Calculated properties

Task: estimate the HSE06 result for a neutral S vacancy (V_S) (site 2 of 5) in CdHg3ZnS5 (No. 8) (30-atom cell, from the pure elements) (remark: doubtful: it includes the strain energy of another functional's geometry).
Answer: defect formation enthalpy ΔH_f 1.75 eV

Q: What does r2SCAN give for neutral interstitial Mg (Mg_i) in CaMg6Y2 (No. 162) (54-atom cell, from the pure elements)?
A: The defect formation enthalpy ΔH_f is 0.38 eV.

Q: What does r2SCAN give for a neutral B vacancy (V_B) in Co8NiB2Si4 (No. 121) (30-atom cell, from the pure elements)?
A: The defect formation enthalpy ΔH_f is 1.98 eV.

Task: estimate the PET-OMat-S (machine-learned potential) result for a neutral Ga vacancy (V_Ga) (site 6 of 7) in InGa7As2Sb6 (No. 1) (32-atom cell, from the pure elements).
Answer: defect formation enthalpy ΔH_f 2.14 eV

Q: What does TM give for a neutral vanadium vacancy (Vac_V) (site 9 of 9) in V9S8 (No. 1) (34-atom cell, V-rich) (remark: doubtful: it includes the strain energy of another functional's geometry)?
A: The defect formation enthalpy ΔH_f is 2.24 eV.

Task: estimate the MACE-MPA-0 (machine-learned potential) result for a neutral Ti vacancy (V_Ti) (site 2 of 3) in Ti5Se8 (No. 12) (26-atom cell, Se-rich).
Answer: defect formation enthalpy ΔH_f 0.08 eV

Q: What does r2SCAN+rVV10 give for a neutral Co vacancy (V_Co) in MoIrCo2 (No. 123) (32-atom cell, from the pure elements) (remark: doubtful: it includes the strain energy of another functional's geometry)?
A: The defect formation enthalpy ΔH_f is 1.99 eV.

Task: estimate the PET-OMat-S (machine-learned potential) result for a neutral Al vacancy in FeAl2 (Fddd) (48-atom cell, Fe-rich).
Answer: defect formation enthalpy ΔH_f 1.06 eV

Task: estimate the PET-MAD-S 1.6 (machine-learned potential) result for a neutral H interstitial in La5GeSe4 (I4/m) (30-atom cell, from the pure elements).
Answer: defect formation enthalpy ΔH_f -0.16 eV

Task: estimate the SG4 result for a neutral Si vacancy (V_Si) in Mg6La2Si3 (No. 157) (66-atom cell, from the pure elements) (remark: doubtful: it includes the strain energy of another functional's geometry).
Answer: defect formation enthalpy ΔH_f 1.87 eV

Task: estimate the HSE06 result for a neutral Sc vacancy (V_Sc) (next to 8 In and 4 Sc) in Sc3In2Al (No. 123) (24-atom cell, from the pure elements) (remark: doubtful: it includes the strain energy of another functional's geometry).
Answer: defect formation enthalpy ΔH_f 1.18 eV

Task: estimate the r2SCAN result for a neutral O vacancy (V_O) (site 2 of 4) in WRuIr2O8 (No. 35) (24-atom cell, from the pure elements).
Answer: defect formation enthalpy ΔH_f 3.63 eV

Q: What does HSE06 give for a neutral As-on-Si antisite (site 1 of 2) in La8Si5As (I-4) (28-atom cell, from the pure elements) (remark: doubtful: it includes the strain energy of another functional's geometry)?
A: The defect formation enthalpy ΔH_f is -1.79 eV.

Q: What does MACE-MPA-0 (machine-learned potential) give for a neutral O interstitial in Mg5Zn (P4/mmm) (54-atom cell, Zn-rich)?
A: The defect formation enthalpy ΔH_f is -4.47 eV.

Task: estimate the r2SCAN result for a neutral As-on-Sb antisite defect (As_Sb) (site 3 of 3) in Al7As4Sb3 (No. 8) (28-atom cell, from the pure elements).
Answer: defect formation enthalpy ΔH_f -0.72 eV

Q: What does PBEsol give for neutral interstitial O (O_i) in hexagonal perovskite Ba3LaRu2O9 (30-atom cell, from the pure elements) (remark: doubtful)?
A: The defect formation enthalpy ΔH_f is 0.42 eV.

Q: What does r2SCAN+D3(BJ)+SOC give for a neutral S vacancy (V_S) (site 1 of 2) in La4PtSeS2 (No. 10) (32-atom cell, from the pure elements) (remark: doubtful: it includes the strain energy of another functional's geometry)?
A: The defect formation enthalpy ΔH_f is 5.67 eV.

Task: estimate the rev-vdW-DF2 result for neutral interstitial Hg (Hg_i) in ordered Hg0.5Zn0.5Se (No. 156) (48-atom cell, from the pure elements) (remark: doubtful: it includes the strain energy of another functional's geometry).
Answer: defect formation enthalpy ΔH_f 1.13 eV

Q: What does MACE-MPA-0 (machine-learned potential) give for a neutral Pt vacancy (V_Pt) (13-fold site) in Ba3Pt7B2 (No. 12) (36-atom cell, from the pure elements)?
A: The defect formation enthalpy ΔH_f is 1.67 eV.

Task: estimate the MACE-MPA-0+D3(BJ) (machine-learned potential) result for a neutral Cu vacancy (V_Cu) in kaliochalcite (KH3Cu2S2O10) (36-atom cell, from the pure elements).
Answer: defect formation enthalpy ΔH_f 2.20 eV

Task: estimate the r2SCAN result for a neutral N vacancy (4-fold site) in In5AlN2As4 (P3m1) (36-atom cell, from the pure elements).
Answer: defect formation enthalpy ΔH_f -0.15 eV

Task: estimate the r2SCAN result for a neutral Sc-on-Mg antisite defect (Sc_Mg) (site 1 of 2) in Mg3ScPt12 (No. 123) (32-atom cell, from the pure elements).
Answer: defect formation enthalpy ΔH_f -2.12 eV

Task: estimate the PET-OMat-S+D3(BJ) (machine-learned potential) result for a neutral S vacancy (V_S) (site 6 of 9) in TiSn4S9Se (No. 1) (30-atom cell, from the pure elements).
Answer: defect formation enthalpy ΔH_f 1.89 eV

Q: What does PET-OMAD-S (machine-learned potential) give for a neutral Sc-on-Pt antisite defect (Sc_Pt) in Sc3PtC (No. 74) (30-atom cell, from the pure elements)?
A: The defect formation enthalpy ΔH_f is 3.36 eV.

Q: What does r2SCAN give for a neutral Mg vacancy (V_Mg) (site 1 of 4) in ordered Ba0.75Sr0.25Mg2 (No. 156) (36-atom cell, from the pure elements)?
A: The defect formation enthalpy ΔH_f is 1.02 eV.

Q: What does LDA give for a neutral In vacancy (V_In) in InGa3AsSb3 (No. 25) (32-atom cell, from the pure elements) (remark: doubtful: it includes the strain energy of another functional's geometry)?
A: The defect formation enthalpy ΔH_f is 2.40 eV.

Q: What does r2SCAN give for a neutral Pd vacancy in Cs2PdH4 (P42/mnm) (28-atom cell, from the pure elements)?
A: The defect formation enthalpy ΔH_f is 2.21 eV.

Q: What does PBEsol give for a neutral Pt-on-Ga antisite (site 1 of 3) in Sr2PtPd3Ga4 (P-4m2) (30-atom cell, from the pure elements)?
A: The defect formation enthalpy ΔH_f is 0.52 eV.

Q: What does r2SCAN+rVV10 give for a neutral O vacancy (V_O) (next to 4 Y) in Y6IrO12 (No. 148) (38-atom cell, from the pure elements)?
A: The defect formation enthalpy ΔH_f is 2.71 eV.

Q: What does PBEsol+D3 give for a neutral Zn-on-Cd antisite in CdZn2SSe2 (I-4m2) (30-atom cell, from the pure elements) (remark: doubtful: it includes the strain energy of another functional's geometry)?
A: The defect formation enthalpy ΔH_f is 0.02 eV.

Task: estimate the r2SCAN result for a neutral Sn vacancy (8-fold site) in Co5Ga3Sn2 (P21/m) (40-atom cell, from the pure elements) (remark: doubtful: the cells may be in different spin or electronic states, so their differences needn't come from the stated change).
Answer: defect formation enthalpy ΔH_f 0.18 eV

Q: What does SevenNet-l3i5 (machine-learned potential) give for a neutral Zn vacancy (V_Zn) in Sc2HfZn6 (No. 191) (27-atom cell, from the pure elements)?
A: The defect formation enthalpy ΔH_f is 1.35 eV.